## TiTaIn2 (P4/mmm)
r2SCAN results
plasma energy ħω_p: 3.43 eV
RMS Fermi velocity: 4.21 ×10⁵ m/s
ρ_0λ product: 19.8 ×10⁻¹⁶ Ω m²
lowest Drude plasma frequency: 2.53 eV
maximum plasma frequency: 3.80 eV
ρλ along the most favorable axis: 16.8 ×10⁻¹⁶ Ω m²

## Mg-Rh-Bi compound MgRh₂Bi₄ (R3̄m, no. 166)
r²SCAN+rVV10 results
plasma energy ħω_p: 4.12 eV
RMS Fermi velocity: 5.92 ×10⁵ m/s
ρ_0λ product: 18.3 ×10⁻¹⁶ Ω m²
lowest Drude plasma frequency: 2.94 eV
maximum plasma frequency: 4.60 eV
ρλ along the most favorable axis: 14.8 ×10⁻¹⁶ Ω m²

## Fe-Ni compound FeNi₂ (Pnma, no. 62)
r2SCAN results
plasma energy ħω_p: 5.98 eV
RMS Fermi velocity: 5.27 ×10⁵ m/s
ρ_0λ product: 10.5 ×10⁻¹⁶ Ω m²
lowest Drude plasma frequency: 5.93 eV
maximum plasma frequency: 6.06 eV
ρλ along the most favorable axis: 9.53 ×10⁻¹⁶ Ω m²

## Sr-Pd-Pt compound SrPd₆Pt₆ (Immm, no. 71)
r2SCAN results
plasma energy ħω_p: 3.64 eV
RMS Fermi velocity: 2.73 ×10⁵ m/s
ρ_0λ product: 11.5 ×10⁻¹⁶ Ω m²
lowest Drude plasma frequency: 3.27 eV
maximum plasma frequency: 4.11 eV
ρλ along the most favorable axis: 9.81 ×10⁻¹⁶ Ω m²

## Nb2AuN (Cmcm)
r2SCAN results
plasma energy ħω_p: 3.79 eV
RMS Fermi velocity: 4.03 ×10⁵ m/s
ρ_0λ product: 14.8 ×10⁻¹⁶ Ω m²
lowest Drude plasma frequency: 2.11 eV
maximum plasma frequency: 4.59 eV
ρλ along the most favorable axis: 10.2 ×10⁻¹⁶ Ω m²

## SrPdPt2Ge2 (P-3m1)
r2SCAN results
plasma energy ħω_p: 5.91 eV
RMS Fermi velocity: 8.12 ×10⁵ m/s
ρ_0λ product: 12.8 ×10⁻¹⁶ Ω m²
lowest Drude plasma frequency: 1.87 eV
maximum plasma frequency: 7.12 eV
ρλ along the most favorable axis: 9.05 ×10⁻¹⁶ Ω m²

## La-Rh-Cu-Au compound La₂RhCuAu (P2₁/m, no. 11)
r2SCAN results
plasma energy ħω_p: 2.92 eV
RMS Fermi velocity: 3.30 ×10⁵ m/s
ρ_0λ product: 20.4 ×10⁻¹⁶ Ω m²
lowest Drude plasma frequency: 2.76 eV
maximum plasma frequency: 3.12 eV
ρλ along the most favorable axis: 18.1 ×10⁻¹⁶ Ω m²

## Hf₂Pd₂Ag₂InAl (P4̄m2, no. 115)
r2SCAN results
plasma energy ħω_p: 4.06 eV
RMS Fermi velocity: 5.71 ×10⁵ m/s
ρ_0λ product: 17.7 ×10⁻¹⁶ Ω m²
lowest Drude plasma frequency: 3.76 eV
maximum plasma frequency: 4.20 eV
ρλ along the most favorable axis: 16.6 ×10⁻¹⁶ Ω m²